Calculated properties

With optB88-vdW, we obtain for the BaSc₂S₃(112̄0) surface (space group P3̄m1) (7.6-Å-thick slab) a work function of 2.54 eV.
Calculations on the Mg₂RhAu(110) surface (space group Fm3̄m) (8.9-Å-thick slab) with DFT (LDA) (remark: doubtful: it includes the strain energy of another functional's geometry) yield a surface energy of 1.38 J/m².
With DFT-HSE06, we obtain for substitutional Hf on the Mo site (Hf_Mo) in MoP (space group P3m1) (1 of 18 replaced) (remark: doubtful: it includes the strain energy of another functional's geometry) a substitution energy of -0.54 eV.
With DFT-HSE06, we obtain for the La₅YAs₆(010) surface (space group C2/m) (12.8-Å-thick slab) (remark: doubtful: it includes the strain energy of another functional's geometry) a surface energy of 1.17 J/m².
With DFT-r2SCAN, we obtain for a neutral Sb vacancy (V_Sb) in Ti₄N₂PSb (space group P6̄m2) (supercell size: 32 atoms, reference: pure elements) a formation energy of 0.93 eV.
Calculations on FrCoF3 (space group P63/mmc) with DFT-r2SCAN yield a largest spin moment on one atom of 2.673 μB.
With DFT-HSE06, we obtain for the Ir₃Cu₂(101̄1) surface (space group R3̄m) (9.2-Å-thick slab) a density of states within about 0.2 eV of the Fermi level of 0.677 states/eV per atom.
With MGGAC, we obtain for the Ra₂AuO₃(001) surface (space group Immm) (6.7-Å-thick slab) a work function of 1.32 eV.
With DFT-PBEsol, we obtain for a neutral Sn vacancy (V_Sn) (site 1 of 2) in Pb₃CdSn₂Te₆ (space group Pm) (24 atoms per supercell) a mean outward shift of the defect site's first shell of neighbours of 0.117 Å and a largest shift of a host atom of 0.260 Å.
With DFT-HSE06, we obtain for the Sc₃HfC₂Sb₂(112̄0) surface (space group P3m1) (6.7-Å-thick slab) an electron affinity of 3.44 eV.
Calculations on RhNi₃Al₄ (space group P4/mmm) with r2SCAN+rVV10 yield a density of states within about 0.2 eV of the Fermi level of 0.359 states/eV per atom.
With DFT-PBEsol, we obtain for BaPd₆Ge₄ (space group P6̄m2) a density of states within about 0.4 eV of the Fermi level of 0.439 states/eV per atom.
With DFT-r2SCAN, we obtain for ordered Hf₀.₅Ti₁.₅Cu (space group P4mm) a volume of 16.0 Å³ per atom.
Calculations on the (100) surface of BaYNO (space group Pca21) (7.1 Å film) with DFT-PBEsol yield a calculated smallest direct gap of 1.108 eV.
With MACE-MPA-0 (machine-learned potential), we obtain for In₄GaAs₃Sb₂ (space group R3m) a formation energy of -0.16 eV per atom.
With DFT-r2SCAN, we obtain for the Nb₄B₂SnAs(112̄0) surface (space group P6̄m2) (5.0-Å-thick slab) a surface energy of 2.49 J/m².